Ni2Ga (P63/mmc): calculated and measured properties

### Lattice constant c
| source | value | notes |
|---|---|---|
| lab | 4.97 Å | B8 |
| GGA-PBEsol | 4.952 Å | calculated |
| GGA-PBE | 5.035 Å | calculated |

### Lattice constant a
| source | value | notes |
|---|---|---|
| lab | 3.99 Å | B8 |
| GGA-PBEsol | 3.992 Å | calculated |
| GGA-PBE | 4.051 Å | calculated |